Computed values

At the DFT-PBE level, ordered Ta$_{0.5}$Nb$_{0.5}$P [Imm2] shows an E − E(Pmm2 order, 25% unlike pairs) of -1.002 meV per atom.